DFT results

Formula & Space group & Case & Method & Remark & Result \\
\hline
InPd2Zn & Fm-3m & - & PBEsol & - & formation energy per atom -0.5 eV/atom \\
Sr2Mg2ZnHg3Si4 & Cm & Cm order with 50% unlike pairs & HSE06 & doubtful: it includes the strain energy of another functional's geometry & formation energy per atom -0.2 eV/atom \\
SrGe2Br6 & C2/m & - & rev-vdW-DF2 & - & m_h* (harmonic average over directions) 1.169 m₀; median photon energy hν for optical transitions 5.061 eV \\
Pt3ReSi4Y2 & P-4m2 & ε_biax = +3% in the (001) plane & v2-sregTM & - & density of electronic states g(E) within roughly 0.2 eV on either side of the Fermi level 0.383 states/eV per atom \\